Computed values

r2SCAN+rVV10 predicts that the (14-50) surface of Mg3TeO6 in R-3 has a surface energy σ of 1.7 J/m². r²SCAN gives the (110) surface of YPb3 in Pm-3m a surface energy σ of 0.5 J/m². r²SCAN predicts that the (10-13) surface of ScHf in P-6m2 has a surface energy σ of 1.7 J/m². r²SCAN predicts that the (011) surface of Zr3GeC in Cmcm has a surface energy σ of 1.9 J/m². r²SCAN gives the (010) surface of Tl2Cu2ZrTe4 in C222 a surface energy σ of 0.2 J/m². r²SCAN predicts that YSn2 (170) in Cmmm (remark: perhaps lowered by a distortion) has a surface energy σ of 0.5 J/m². r2SCAN+rVV10 gives Li2ZnGeO4 (010) in Pc a surface energy σ of 1.0 J/m². r²SCAN predicts that the (010) surface of B8O in Cm has a surface energy σ of 2.8 J/m². r²SCAN gives the (010) surface of Sc3Hf3N5 in C2/m a surface energy σ of 1.6 J/m². r²SCAN predicts that BaPd2Sn (011) in Pnma has a surface energy σ of 0.7 J/m². r²SCAN gives MgBe2Te3 (010) in Cc a surface energy σ of 0.4 J/m². r²SCAN gives Cd2Ge2AsP3 (201) in C2 a surface energy σ of 0.7 J/m². r²SCAN predicts that CaAgZn (20-1) in C2/m has a surface energy σ of 0.7 J/m². r²SCAN predicts that WC-type MoN (30-31) in P-6m2 has a surface energy σ of 1.8 J/m². PBEsol predicts that AuTl8 (310) in I4/mmm has a surface energy σ of 0.3 J/m². r²SCAN predicts that GaOF (010) in Pmn2_1 has a surface energy σ of 0.6 J/m². r²SCAN predicts that the (11-1) surface of MgZn3O4 in Cm has a surface energy σ of 1.2 J/m². r²SCAN predicts that the (113) surface of La2ZnBi4 in P-4m2 has a surface energy σ of 0.7 J/m². r2SCAN+rVV10 predicts that BaHf4N6 (001) in Cmcm (remark: may be polar) has a surface energy σ of 1.6 J/m². r²SCAN gives Rb3NaCr2O8 (11-20) in P-3m1 (NM calculation) a surface energy σ of 0.3 J/m². r²SCAN predicts that Mn (321) in Im-3m has a surface energy σ of 1.7 J/m². r²SCAN gives KSbO3 (0001) in R-3 a surface energy σ of 0.3 J/m². r²SCAN predicts that Ti3Co4Zn (10-10) in R-3m has a surface energy σ of 2.7 J/m². r²SCAN gives Hf5NiSb3 (11-20) in P6_3/mcm (NM calculation) a surface energy σ of 1.4 J/m². r²SCAN gives the (001) surface of Ga2TiO5 in Cmcm a surface energy σ of 1.1 J/m². r²SCAN gives TiW8 (110) in I4/mmm a surface energy σ of 3.4 J/m². r²SCAN predicts that the (211) surface of MnSn2O6 in Pbcn has a surface energy σ of 1.6 J/m². r²SCAN predicts that the (11-20) surface of 10H-ZnS in P63mc has a surface energy σ of 0.5 J/m². r2SCAN+rVV10 predicts that AgCuZnGeTe4 (121) in I-4 has a surface energy σ of 0.5 J/m². r²SCAN predicts that cubic pyrochlore Sc2Ge2O7 (100) (remark: perhaps lowered by a distortion) has a surface energy σ of 2.1 J/m². r²SCAN predicts that KLaTiNbO6 (100) in F-43m has a surface energy σ of 1.2 J/m². r²SCAN gives the (11-22) surface of Sc2Ni3Be in P63/mmc (no spin) a surface energy σ of 1.9 J/m².